Calculated properties

Task: estimate the r2SCAN meta-GGA result for V₂MoS₆ (space group P4₂/mnm) (under an applied pressure of 5 GPa).
Answer: a 5.666 Å, c-axis length 9.583 Å, mass per unit volume 4.213 g cm⁻³, average nearest-neighbor distance 2.253 Å, shortest Mo–neighbor distance in the first coordination shell 2.348 Å and longest Mo–X distance (X = first-shell neighbor) 2.456 Å

Task: estimate the PBE+U result for Ni₂ZnNb₂O₈ (space group C2/c).
Answer: a 9.694 Å, unit-cell parameter b 6.697 Å, c-axis length 9.591 Å and lattice angle β of the conventional cell 107.9 °